{"compound": "rhombohedral Ag6OsF12", "space_group": "R-3, no. 148", "method": "r²SCAN", "occupation n_4d per Ag atom": 9.8, "occupied Ag 4d band center relative to the valence band maximum [eV]": -1.42, "occupation n_5d per Os atom": 5.1, "occupied Os 5d band center relative to the valence band maximum [eV]": -5.38, "occupation n_2p per F atom": 5.6, "occupied F 2p band center relative to the valence band maximum [eV]": -4.69}
{"compound": "Ba2Au6Si3", "space_group": "P-62m", "method": "r²SCAN", "occupation n_5p per Ba atom": 6.0, "DOS-weighted average of E − E_F over occupied Ba 5p states [eV]": -13.38, "occupation n_5d per Au atom": 9.7, "DOS-weighted average of E − E_F over occupied Au 5d states [eV]": -4.79, "occupation n_3p per Si atom": 3.3, "DOS-weighted average of E − E_F over occupied Si 3p states [eV]": -3.26}
{"compound": "CsPb2GaCl8", "space_group": "P-1", "method": "r²SCAN+rVV10", "occupation n_5p per Cs atom": 6.0, "occupied Cs 5p band center relative to the valence band maximum [eV]": -6.17, "occupation n_6s per Pb atom": 2.0, "occupied Pb 6s band center relative to the valence band maximum [eV]": -5.83, "occupation n_6p per Pb atom": 1.2, "occupation n_4s per Ga atom": 0.9}
{"compound": "triclinic C30H40Br2O2S2", "space_group": "P-1, no. 2", "method": "r²SCAN+rVV10", "occupation n_2p per C atom": 2.9, "occupied C 2p band center relative to the valence band maximum [eV]": -5.42, "occupation n_1s per H atom": 0.7, "occupied H 1s band center relative to the valence band maximum [eV]": -5.61, "occupation n_2p per O atom": 4.2, "occupied O 2p band center relative to the valence band maximum [eV]": -4.91}